Computed values

[r2SCAN+rVV10] Hf0.5Zr0.5O2 (polar orthorhombic Pca2₁) doped with Y on 6.25% of the cation sublattice and charge-balanced by vacancies on 1.56% of O sites, (001) film at -3% biaxial strain, one quasi-random Hf15Zr15Y2O63 cell, uniform polarization reversal through the tetragonal structure: average anion displacement during polarization switching, measured against the cations = 0.567 Å, Z* of an anion averaged over its travel = -2.07 e
[r2SCAN+rVV10] bare monoclinic HfO2(-111), reaction Hf(CF3COO)2* + CF3COOH(g) → Hf(CF3COO)3* + H* (on O) at a top Hf atom (originally bonded to 6 O), 1.31 nm² cell (remark: not checked against measurements; a state may be metastable): ΔE_rxn for the ligand-uptake step = -2.35 eV
[r²SCAN] Mg substituting for Al at the Σ5 (310)[001] symmetric tilt grain boundary in CsCl-type RuAl, substituting for Al 2.6 Å from the boundary plane, one solute atom per 0.84 nm² (remark: not checked against measurements): impurity segregation energy with respect to a substitutional lattice site in bulk RuAl (negative if bound) = -0.26 eV
[rev-vdW-DF2] CH(a) + O(a) → OH(a) + C(a) step at the nickel (111) surface (remark: not checked against measurements): reaction energy at infinite separation of the adsorbed species = 0.65 eV
[rev-vdW-DF2 on r2SCAN+rVV10 geometries] Y2Si2O7 in non-crystalline form, reaction Si-O + H2O → Si-OH + H-O of one molecule with one Si-O bond, at one 1.64 Å bond picked as typical, with the attacked Si bonded to 4 O, and the leaving O to 1 Si and 2 Y at angles of 97° and 124° to the bond (remark: the same calculation in r2SCAN+rVV10 missed its lab check on reaction energies; a learned potential made the glass; other bonds change too; the search is unsure in glasses with a metal): ΔEr with respect to the isolated gas molecule and the empty glass host (exothermic if < 0) = 0.47 eV
[HSE06 (partly with r2SCAN force constants) + T-matrix] wurtzite InN (space group P63mc), Mg on In's site, charge -1 (remark: not checked against measurements; the defect's scattering is probably a little low; a weak resonance can come from the cell's size): resonance frequency for phonon scattering = 5.2 THz
[RPBE-D3//r2SCAN+rVV10] HF on an a-SiO2 surface with an OH density of 4.1 nm⁻², coverage 0.69 per nm², intact (remark: the same calculation in r2SCAN+rVV10 missed its lab check; one small patch, and a learned potential made the glass; the surface is metastable, as it has a lower form): adsorption energy, negative when adsorption is favourable = -0.60 eV
[r2SCAN with HSE06 band edges] zinc-blende AlAs (space group F-43m), interstitial W, with the pure elements as reservoirs (remark: a lower state may be missing; not checked against measurements): formation energy for EF in the middle of the band gap = 4.26 eV, most stable charge state with the Fermi level at midgap = 1 e